compound  system  functional  remark  result
ScSe(100)/MgAl2O4(110) junction  -  r2SCAN+rVV10  this method failed a lab check: work of separation  work of separation (WoS) 1.31 J/m²
1L HfSe2 on a TiN(110) electrode  -  r2SCAN+rVV10 with HSE06 band edges  this method failed a lab check: a barrier's change between two contacts, against spectra  Ec − EF at the interface 0.147 eV; EF − Ev at the interface 0.989 eV
type-A CoSi2(111)/Si(111) interface with Bi substituted for Si  sheet concentration of 1.95×10¹⁴ atoms/cm²  r²SCAN  the contact is strongly strained; an idealized interface; this method failed its lab check  energy change on moving the impurity from the main interface site to a substitutional site in the silicon interior 0.49 eV; relative energy ΔE (Si site, Si atomic layer 6, main interface site = 0) 0.41 eV; dopant energy on the Si lattice site in the third Si atomic layer from the interface, relative to the primary interface site 0.17 eV; E(Si site, 2nd atomic layer of Si) − E(main interface site) 0.06 eV; substitutional impurity energy in the first atomic plane of silicon, referenced to the principal interfacial site 0.00 eV; relative energy (Si site in bulk-like CoSi2 vs. main interface site) 1.65 eV
interface between Fe(110) and LiNbO3(11−20) (lithium niobate structure)  -  r2SCAN+rVV10  this method failed a lab check: a work of adhesion's change between two substrates  interfacial cleavage energy 1.86 J/m²; Wad (capped at 2γ_metal) 1.86 J/m²; Young–Dupré contact angle 110 degrees
BeTe(110)/CuAlSe2(110) interface, coincidence cell 3  -  r2SCAN+rVV10  this method missed its lab check  valence band offset (BeTe relative to CuAlSe2) 0.26 eV; conduction band offset (BeTe relative to CuAlSe2) 0.77 eV
NbSe2(0001)/fcc Co(100) junction  -  r2SCAN+rVV10  -  minimum interfacial distance 2.36 Å
1L HfS2 on a HfSiS electrode  -  r2SCAN+rVV10 with HSE06 band edges  this method failed a lab check: a barrier's change between two contacts, against spectra  Ec − EF at the interface 0.267 eV; EF − Ev at the interface 1.786 eV
SrSi6N8(100)/cubic GeTe(100) junction  -  r2SCAN+rVV10  -  work of separation (WoS) 1.06 J/m²; minimum interfacial distance 1.90 Å; interfacial dipole 0.66 eV
ZrO2 with a crystalline AlW metal gate, interfacial oxygen 2 nm⁻²  -  r²SCAN  a learned potential made the glass; this method failed its lab check  effective metal work function 3.810 eV
SrBi2O4(100)/SiO2(100) [P4_12_12] junction  -  r2SCAN+rVV10  -  minimum interfacial distance 1.60 Å
interface between Cu(111) and LaScO3(001) (orthorhombic perovskite structure)  -  r2SCAN+rVV10 with HSE06 band edges  -  Ec − EF at the interface 2.35 eV
interfacial gallium impurity on silicon lattice sites, CoSi2(110) on Si(110)  sheet concentration of 1.59×10¹⁴ atoms/cm²  r²SCAN  the contact is strongly strained; an idealized interface; this method failed its lab check  energy change on moving the impurity from the main interface site to a substitutional site in the silicon interior 0.68 eV; energy on the substitutional site in the fifth atomic layer of Si relative to the main interface site 0.57 eV; dopant energy on the Si lattice site in the third Si atomic layer from the interface, relative to the primary interface site 0.39 eV; E(Si site, 2nd atomic layer of Si) − E(main interface site) 0.19 eV; substitutional impurity energy in the first atomic plane of silicon, referenced to the principal interfacial site 0.00 eV; relative energy (Si site in bulk-like CoSi2 vs. main interface site) 0.61 eV
I4/mcm Co2B(101) on Pmna PdP2O6(210)  -  r2SCAN+rVV10  this method failed a lab check: work of separation  work of separation (WoS) 1.96 J/m²
interface of AlAs with Ge0.9375Si0.0625, pseudomorphic on GaAs(110)  -  HSE06+SOC  this method failed a lab check: barrier for electrons  conduction band offset (Ge0.9375Si0.0625 relative to AlAs) -0.020 eV
Si(111)/PtSi(110) heterointerface with B atoms occupying Si sites  sheet concentration of 1.3×10¹⁴ atoms/cm²  r²SCAN  an idealized interface; this method failed its lab check  energy change on moving the impurity from the main interface site to a substitutional site in the silicon interior 0.81 eV; relative energy ΔE (Si site, Si atomic layer 6, main interface site = 0) 0.71 eV; dopant energy on the Si lattice site in the third Si atomic layer from the interface, relative to the primary interface site 0.49 eV; E(Si site, 2nd atomic layer of Si) − E(main interface site) 0.36 eV; substitutional impurity energy in the first atomic plane of silicon, referenced to the principal interfacial site 0.00 eV; energy change on moving the impurity from the main interface site to the Si site in the first atomic layer of PtSi 0.22 eV
ScGe2(010)/SnTe(110) junction  -  r2SCAN+rVV10  this method failed a lab check: work of separation  work of separation (WoS) 1.20 J/m²